First-principles data

Within r2SCAN, Na migration by the vacancy mechanism in Ag (Fm-3m) (on Ag's site, paired with a vacancy of Ag) is found to have a net Bader charge of the Na atom in the transition state of 0.78 e, a m_Na at the TS of 0 Bohr magnetons, a V_rel (saddle point) of 1.9 Å3 and a shortest Na-Ag interatomic distance at the saddle point of 2.86 Å.